formula & symmetry & case & theory & remark & result \\
\hline
thermal ALD of CuAl2 on Al/Cu-terminated θ-CuAl2(101) from Cu(P(CH3)3)(acac), then Al(CH3)3 & - & doses: 10 Pa for 2 s then 100 Pa for 10 s, with 5 s purges, acac: acetylacetonate & a mean-field microkinetic model on optB88-vdW//rev-vdW-DF2 (worse than guessing on published processes) & this model missed its lab check; growth from the precursor alone may be false; the precursor already loosens a ligand as it lands; the model has no sink for the precursor's carbon, so any that stays limits growth; saturation is unsure, as dense layers rebuild the surface; no growth of CuAl2, with solid C favoured; that may be false, as this functional puts deposition too far uphill & net number of Al atoms deposited per unit area per cycle at 200 °C 0.00 atoms/nm²; net number of Cu atoms deposited per unit area per cycle at 200 °C 0.00 atoms/nm² \\
amorphous Ga$_{2}$O$_{3}$ & - & O atom (neighbours Ga at 1.82 Å (which has 4 O), Ga at 1.83 Å (4 O), Ga at 2.18 Å (5 O); 2.43 Å from the defect) at an O vacancy (charge +2; the missing O was bonded to 3 Ga; nearest metals Ga at 1.9 Å, Ga at 2.1 Å, Ga at 2.4 Å, Ga at 3.5 Å and Ga at 3.5 Å) & r2SCAN with a full core hole & such values missed their lab check; a learned potential made the glass & shift in the O K-edge absorption threshold with respect to the same atom without the defect -0.50 eV; O K-edge NEXAFS centroid shift referenced to the same atom without the defect -0.26 eV \\
formation of cyclo[C(CC)CCCHCH]* and H* from cyclo[C(CC)CCHCHCH]* on the RuAl(110) facet with Al/Ru termination & - & - & optB88-vdW//rev-vdW-DF2 & not checked against measurements & ΔE$_{r}$ (each adsorbed species calculated separately) 0.17 eV \\
diffusion of the Si self-interstitial along the coincidence interface of Si-terminated CoSi2(111) with bcc Ta(110) & - & commensurate 5:8 supercell, rotated 24.7°, with Ta strained 0.5%/-1.5% & RPBE & the same calculation in r2SCAN missed its lab check; an idealized interface; metastable, as the host can rebuild around the defect; the defect's lowest form includes an antisite, and might come apart & defect segregation energy, E$_{seg}$, from the CoSi$_{2}$ bulk to the boundary (negative for attraction) -0.18 eV \\
reaction Al(CH3CH(CH2)CH3)3* → Al(CH3CH(CH2)CH3)2* + CH3CH(CH2)CH3* on Al/Ni-terminated NiAl(110) precovered with 3.0 (EtCp) per nm² & - & slab cell with a surface area of 1.64 nm² & r2SCAN+rVV10//rev-vdW-DF2 & the same calculation in rev-vdW-DF2 missed its lab check on clean surfaces' barriers; only an estimate, as no saddle converged; it binds differently on the clean surface & change in transition-state energy from the clean surface, with both energies relative to the gas 3.42 eV \\
TaN (tantalum nitride) & Fm$\bar{3}$m & freestanding (111) thin film (t = 2.92 nm), 23 atomic planes, both outermost planes Ta, [1$\bar{2}$1] transport at 300 K & RPBE on rescaled r2SCAN geometries & not checked against measurements & ballistic conductance per unit width at E − E$_{F}$ = -0.2 eV 34.5 G₀/nm; ballistic conductance per unit width at E − E$_{F}$ = -0.1 eV 33.8 G₀/nm; ballistic conductance per unit width at E − E$_{F}$ = +0.1 eV 34.4 G₀/nm; ballistic conductance per unit width at E − E$_{F}$ = +0.2 eV 37.3 G₀/nm \\
adsorbate-free GaN(11$\bar{2}$0) & - & reaction AsH3(g) → AsH2* + H* (dissociative adsorption; AsH2 goes to the Ga atom and H to the N atom) at two bonded surface atoms (bare Ga and bare N), A$_{cell}$ = 1.14 nm² & HSE06-D3(BJ)//r2SCAN+rVV10 & r2SCAN+rVV10 missed its lab check on barriers; a higher saddle may lie on the way & activation energy E$_{a}$ measured from the adsorbed state 1.16 eV; E$_{TS}$ relative to the separated reactants 0.16 eV; activation barrier for the reverse reaction 2.12 eV \\
fcc gold & - & Ga–vacancy pair (V$_{Au}$–Ga$_{Au}$), at the global minimum of its migration energy profile & RPBE & a rival form or path lies close; the same calculation in PBEsol missed its lab check & relaxation volume -8.5 Å^3 \\
wurtzite aluminum nitride & P6$_{3}$mc & Ca-C pair (Ca$_{Al}$–C$_{N}$), q = 0 & r2SCAN meta-GGA & such values missed their lab check, which had only other elements & Al 2p BE(defective) − BE(pristine), initial state only, 2-atom mean for the lower-valued of 2 kinds of site at 2.3 Å from the defect centre -0.08 eV; Al 2p BE shift vs. defect-free bulk in the initial-state approximation (single atom 2.3 Å from the defect centre, higher-valued of 2 environments at this distance) 0.04 eV; mean initial-state Al 2p binding energy shift of 2 atoms at 3.4 Å from the defect centre, relative to the pristine crystal -0.15 eV; mean initial-state Al 2p binding energy shift of 2 atoms at 4.3 Å from the defect centre, relative to the pristine crystal -0.28 eV \\
iridium at the Σ3 (111)[1$\bar{1}$0] symmetric tilt grain boundary in fcc copper & - & solute coverage of one atom per 0.66 nm² & GGA-PBEsol & the same calculation in r2SCAN missed its lab check & E$_{seg}$,min (from a bulk Cu substitutional site, negative if bound) 0.05 eV \\
4H polytype of SiC (P6₃mc) in which tellurium occupies 1.56% of the carbon sites (7.6×10²⁰ dopants per cm³) & - & neutral charge state, periodic dopant images, hexagonal site coordinated by 4 Si, cell held at the pristine r2SCAN lattice, point symmetry m (Cs), SOC neglected & r2SCAN meta-GGA & not checked against measurements; another form is close in energy, and other methods may prefer it & shift caused by doping in the lowest of the levels split from the top of the valence band -0.238 eV; VBM spectral weight (lowest split component) 23 %; E$_{v}$(doped) − E$_{v}$(undoped) for the second-lowest sublevel of the split edge 0.055 eV; spectral weight of the second-lowest VBM-derived level 44 %; ΔE on doping of the third-lowest level into which the VB edge splits 0.269 eV; share of spectral weight in the third-lowest sublevel of the split VBM 24 % \\
the reaction CH2N* → CH2* + N* on Pt(111) & - & - & harmonic transition-state theory on optB88-vdW//rev-vdW-DF2 & the same calculation in rev-vdW-DF2 missed its lab check on barriers & log10 of the forward rate constant in s⁻¹ at 200 °C -4.7; log10 of the forward rate constant in s⁻¹ at 300 °C -1.6; log10 of the forward rate constant in s⁻¹ at 400 °C 0.7; log10(k$_{rev}$/s⁻¹) at 300 °C, per site at unit coverages 0.4 \\
zinc-blende gallium arsenide & - & N-As pair (N$_{As}$–As$_{Ga}$), ground-state structure at each charge state q & DD-r2SCAN & - & V$_{rel}$ (q = 0) -17.1 Å^3; slope of the defect formation energy versus biaxial strain in the (001) plane (tensile positive) for charge state 0 92 meV/%; dE_f/dε for uniaxial stress ∥ [110] (ε > 0 in tension, q = 0, min. over orientations) -20 meV/%; rate of change of the formation energy with uniaxial-stress tensile strain along [110], q = 0, highest value over orientations 110 meV/% \\
amorphous InGaZnO$_{4}$ with 6.9 OH groups/nm² & - & N atom (in C4H13N2OSn; bonded to 2 C and Sn) of the adsorbed product of the step O-Sn(NMe2)3* + H2O → O-Sn(NMe2)2(OH)* + HNMe2 (earlier: Sn(NMe2)4 binds at O-H and loses NMe2 as HNMe2), coverage = 0.86/nm2 & PBEsol ΔSCF on r2SCAN+rVV10 geometries & its lab check passed, but had no case like this; one small patch, and a learned potential made the glass; the surface is metastable, as it has a lower form; the product may have lower forms & N 1s binding energy (referenced to the vacuum level of the adsorbate-free surface, calibrated to one measured line) 402.28 eV \\
amorphous phase of In-Ga-Zn-O with 10:1:1 cation stoichiometry & - & In atom (with a share of the trapped electrons; neighbours O at 2.06, 2.21, 2.22, 2.24 and 2.29 Å; nearest metal In at 3.03 Å; 2.75 Å from the defect) at interstitial H (charge -1; as a hydroxyl; nearest metals Zn at 2.5 Å, In at 2.6 Å, In at 2.8 Å, In at 2.9 Å and In at 3.3 Å) & r2SCAN ΔSCF & not checked against measurements; a learned potential made the glass; it may ionize in a larger cell; metals trap two of the electrons, and in HSE06 such forms are almost never as stable as charge +1; without the cell's charged background, about 0.2 eV higher per unit of positive charge & ΔBE(In 3d) relative to the In mean in the defect-free film -0.38 eV \\
clean (101) face of TiO$_{2}$ in the anatase structure & - & C atom (bonded to 3 H and Al; one of 2 alike) of intact adsorbed AlMe3, coverage = 0.86/nm2 & HSE06 ΔSCF on r2SCAN+rVV10 geometries & its lab check passed, but had no case like this & C 1s binding energy (referenced to the vacuum level of the adsorbate-free surface, calibrated to one measured line) 288.06 eV \\
Hf-O bond scission in HfF$_{3}$-OSi(OH)$_{3}$ (Hf silicate cluster model) by aqueous HF in the presence of H$_{3}$O⁺ & - & +3 explicit H2O, 1 M etchant in already associated form, alternative to the lowest route found, entering ligand binds the metal first & PBE0-D3(BJ)/SMD//B3LYP-D4 & this method missed its lab check; the metal has fewer neighbors than in many solids, so may react far more easily than its film; the metal may hold too few waters; ωB97M-V's barriers on metals are below measured ones; forms with a further bridge, which can be much lower, were left out & activation free energy at 25 °C (largest rise from the reactants or any earlier minimum) 54.6 kJ/mol \\
ferroelectric LiTaO3 & R3c & Pt on Li's site & HSE06 hybrid DFT & spin-orbit coupling matters here, and is left out; less sure for a partly filled d or f shell; a charge may not be stable; an unsure finite-size correction; the carriers may be the host's own; the host's gap is unsure & charge-state transition level (+5/+6) referenced to the VBM 0.20 eV; charge-state transition level (+5/+6) under the CBM 5.23 eV \\
zinc-blende gallium phosphide & F$\bar{4}$3m & O-Mg pair (O$_{P}$–Mg$_{Ga}$), q = -2 & r2SCAN meta-GGA & - & mean QTAIM charge q(Ga) of 2 atoms 2.5 Å from the centre of the defect 1.03 e; Bader atomic charge at a single Ga site (distance to defect centre: 2.7 Å) 0.26 e; Bader atomic charge at a single P site (distance to defect centre: 2.9 Å) -0.94 e; mean QTAIM charge q(P) of 2 atoms 3.3 Å from the centre of the defect -0.99 e; mean QTAIM charge q(P) of 2 atoms 3.6 Å from the centre of the defect -0.80 e; mean QTAIM charge q(P) of 2 atoms 3.8 Å from the centre of the defect -0.82 e \\
6-fold site of α-AlF$_{3}$(01$\bar{1}$2) & - & reaction Al(PMe3)* + PMe3(g) → Al(PMe3)2* at a top Al atom (originally bonded to 6 F), 1.92 nm² slab cell & RPBE//r2SCAN+rVV10 & not checked against measurements; a state may be metastable & reaction energy of ligand uptake 1.23 eV \\
In-Zn-O in the amorphous phase (In:Zn at. ratio 1:1) & - & In atom (bonded to 5 O; 3.79 Å from the defect) at interstitial H (charge -1; as H on metal; nearest metals Zn at 1.6 Å, In at 2.0 Å, Zn at 2.4 Å, Zn at 2.7 Å and Zn at 3.1 Å) & LAK on r2SCAN geometries & such values missed their lab check, which had only other elements; a learned potential made the glass; usually not the lowest form at this charge; includes a lasting rearrangement of the glass & ¹¹⁵In C_Q 174 MHz \\
Be/Sn co-substituted wurtzite GaN with cation-site fractions of 12.5% Be and 12.5% Sn & - & unstressed, one Ga$_{36}$Be$_{6}$Sn$_{6}$N$_{48}$ SQS, uniform polarity inversion across the flat-layer hexagonal state & r2SCAN meta-GGA & the same calculation in r2SCAN+rVV10 missed its lab check; real films switch at far lower fields & forward-switching intrinsic E$_{c}$, from the steepest gradient of the energy–polarization path 33.1 MV/cm; intrinsic coercive field from the maximum slope of the switching path, backward 33.3 MV/cm \\
missing Si atom close to the SiO$_{2}$/Si(111) heterointerface & - & at a depth of 4.7 Å in the Si from interface 2, site bound to 4 Si, Fermi energy at the Si valence band edge, Si as reference state & HISS & one site in one model; a nearby site is lower; a lower state of another sort isn't counted; includes a wider rearrangement of the stack; its rebonding leaves an atom further out short of a bond; not converged with the cell's size; not checked against measurements & formation energy for a defect charge of +2 4.13 eV \\
Ni-for-Ti substitution at the (113) twin interface in TiSi$_{2}$ with the C54 structure & - & A = 0.72 nm² per solute, unit cell set with c > b > a & RPBE & not checked against measurements & solute segregation energy to the energetically preferred site from a substitutional site in bulk TiSi$_{2}$ (negative if bound) -1.66 eV \\